Cd0.875Sn0.125S in P63mc, random alloy; r2SCAN+rVV10 (remark: The cell didn't keep the structure that is given, since its atoms moved up to 1.8 Å from their sites, so its values are those of a distorted form); volume 25.3 Å³ per atom
HfO2 in Pca21, Sc on Hf's site next to interstitial H; HSE06; transition level above valence band (+1/0) 0.54 eV; transition level below conduction band (+1/0) 5.55 eV; transition level above valence band (0/-2) 4.29 eV; transition level below conduction band (0/-2) 1.80 eV
ZrMnSi2 (1 0 3) surface in Immm, orthorhombic, a half layer of ZrSi2 termination above a half layer of Mn, a half layer of ZrSi2 and 2 Si; r²SCAN; moment within spheres of topmost atoms (Mn) 3.60 μB
CaAl2As2O7 (10-14) surface in R32, rhombohedral, O termination above Al, O and O; r²SCAN; filled surface states above valence top 0.61 eV; empty surface states below conduction bottom 0.52 eV; tensile surface stress averaged over directions -0.5 N/m
ScInO3 in R-3, rhombohedral, Sc monovacancy, at the chemical potential limit most favorable to the defect; r2SCAN with HSE06 band edges (remark: further charges may be stable); formation energy with Fermi level in mid gap 3.78 eV
ordered Hg0.2Cd0.8Se (01-120) surface in R3m, rhombohedral, HgCd4Se5 termination above HgCd4Se5, from the bulk band edges; r2SCAN+rVV10; electron affinity 5.30 eV
monoclinic ZrO2 in P21/c, La on Zr's site next to Sr on Zr's site; HSE06; metastable transition level above valence band (-2/-3) 1.22 eV; metastable transition level below conduction band (-2/-3) 3.99 eV
Zr5Si3N (10-10) surface in P6_3/mcm, hexagonal, Si termination above Zr; r²SCAN; work function 4.30 eV